Simulation summary

We ran DFT (r2SCAN) on AmTaN3 (Pnma) and found that its nitrogen 2p occupation number per atom is 4.0 and its nitrogen 2p band centre (filled states only, Fermi level at zero) is -2.90 eV. When Cr₂Ge₄MgO₁₂ (C2) is calculated with r2SCAN+U, the oxygen 2p occupation number per atom is 5.1 and the normalized first moment of the occupied O 2p projected density of states about the VBM is -3.53 eV. We ran r2SCAN+rVV10 on Ba₁₁Cd₆Sb₁₂ (C2/m) and found that its barium 5p occupation number per atom is 6.0, its normalized first moment of the occupied Ba 5p projected density of states about the VBM is -13.67 eV, its cadmium 4d occupation number per atom is 10, its normalized first moment of the occupied Cd 4d projected density of states about the VBM is -9.05 eV, its antimony 5s occupation number per atom is 1.8 and its normalized first moment of the occupied Sb 5s projected density of states about the VBM is -8.58 eV. We ran DFT (r2SCAN) on ordered TiTa₂.₅Nb₀.₅ (I4/mmm) and found that its titanium 3d occupation number per atom is 2.8, its titanium 3d band centre (filled states only, Fermi level at zero) is -1.29 eV, its tantalum 5d occupation number per atom is 4.1, its tantalum 5d band centre (filled states only, Fermi level at zero) is -1.66 eV, its niobium 4d occupation number per atom is 4.4 and its niobium 4d band centre (filled states only, Fermi level at zero) is -1.72 eV. We ran DFT (r2SCAN) on Pt₅Rh₅V₂ (C2/m) and found that its vanadium 3d occupation number per atom is 3.7, its vanadium 3d band centre (filled states only, Fermi level at zero) is -2.52 eV, its rhodium 4d occupation number per atom is 8.2, its rhodium 4d band centre (filled states only, Fermi level at zero) is -2.92 eV, its platinum 5d occupation number per atom is 8.8 and its platinum 5d band centre (filled states only, Fermi level at zero) is -4.07 eV. We ran DFT (r2SCAN) on Ir₃Rh₃Zr₂ (Pmmm) and found that its zirconium 4d occupation number per atom is 3.0, its zirconium 4d band centre (filled states only, Fermi level at zero) is -3.05 eV, its rhodium 4d occupation number per atom is 8.2, its rhodium 4d band centre (filled states only, Fermi level at zero) is -2.68 eV, its iridium 5d occupation number per atom is 7.9 and its iridium 5d band centre (filled states only, Fermi level at zero) is -2.92 eV. When PbBiBS4 (P21) is calculated with r2SCAN+rVV10, the boron 2p occupation number per atom is 2.3, the sulfur 3p occupation number per atom is 4.5 and the normalized first moment of the occupied S 3p projected density of states about the VBM is -2.21 eV. We ran DFT (r2SCAN) on FeCuSb4 (P2/m) and found that its iron 3d occupation number per atom is 6.9, its iron 3d band centre (filled states only, Fermi level at zero) is -2.36 eV, its copper 3d occupation number per atom is 9.7, its copper 3d band centre (filled states only, Fermi level at zero) is -3.76 eV, its antimony 5s occupation number per atom is 1.8 and its antimony 5s band centre (filled states only, Fermi level at zero) is -9.35 eV. When Ge2SiF8 (C2/m) is calculated with r2SCAN+rVV10, the germanium 4s occupation number per atom is 1.8, the normalized first moment of the occupied Ge 4s projected density of states about the VBM is -3.46 eV, the germanium 4p occupation number per atom is 0.9, the normalized first moment of the occupied Ge 4p projected density of states about the VBM is -3.59 eV, the silicon 3p occupation number per atom is 0.7 and the normalized first moment of the occupied Si 3p projected density of states about the VBM is -5.84 eV. When C₁₇H₁₃ClO₂ (P2₁) is calculated with r2SCAN+rVV10, the chlorine 3p occupation number per atom is 5.1 and the normalized first moment of the occupied Cl 3p projected density of states about the VBM is -3.14 eV. We ran DFT (r2SCAN) on Ga₂₀Mo₄Te (I4/m) and found that its molybdenum 4d occupation number per atom is 5.6, its molybdenum 4d band centre (filled states only, Fermi level at zero) is -2.76 eV, its gallium 4s occupation number per atom is 1.1, its gallium 4s band centre (filled states only, Fermi level at zero) is -6.44 eV, its gallium 4p occupation number per atom is 1.9 and its gallium 4p band centre (filled states only, Fermi level at zero) is -4.06 eV. We ran DFT (r2SCAN) on AgIn₃La₃Rh₂ (P-62m) and found that its silver 4d occupation number per atom is 9.7, its silver 4d band centre (filled states only, Fermi level at zero) is -5.42 eV, its indium 5s occupation number per atom is 1.2, its indium 5s band centre (filled states only, Fermi level at zero) is -5.61 eV, its indium 5p occupation number per atom is 2.0 and its indium 5p band centre (filled states only, Fermi level at zero) is -2.17 eV. We ran DFT (r2SCAN) on RhHg2 (P4/mmm) and found that its rhodium 4d occupation number per atom is 8.7, its rhodium 4d band centre (filled states only, Fermi level at zero) is -1.78 eV, its mercury 5d occupation number per atom is 9.9 and its mercury 5d band centre (filled states only, Fermi level at zero) is -7.27 eV. We ran DFT (r2SCAN) on Pt3Zn3Ga (R-3m) and found that its platinum 5d occupation number per atom is 9.3, its platinum 5d band centre (filled states only, Fermi level at zero) is -3.88 eV, its zinc 3d occupation number per atom is 10, its zinc 3d band centre (filled states only, Fermi level at zero) is -7.70 eV, its gallium 4s occupation number per atom is 1.3 and its gallium 4s band centre (filled states only, Fermi level at zero) is -7.62 eV. We ran DFT (r2SCAN) on AuTaTi (P4/nmm) and found that its titanium 3d occupation number per atom is 2.9, its titanium 3d band centre (filled states only, Fermi level at zero) is -1.66 eV, its tantalum 5d occupation number per atom is 4.1, its tantalum 5d band centre (filled states only, Fermi level at zero) is -1.70 eV, its gold 5d occupation number per atom is 9.6 and its gold 5d band centre (filled states only, Fermi level at zero) is -5.17 eV. We ran DFT (r2SCAN) on Ca3Zn3Ga2 (Cmcm) and found that its zinc 3d occupation number per atom is 10, its zinc 3d band centre (filled states only, Fermi level at zero) is -7.35 eV, its gallium 4s occupation number per atom is 1.6, its gallium 4s band centre (filled states only, Fermi level at zero) is -6.17 eV, its gallium 4p occupation number per atom is 3.5 and its gallium 4p band centre (filled states only, Fermi level at zero) is -2.02 eV.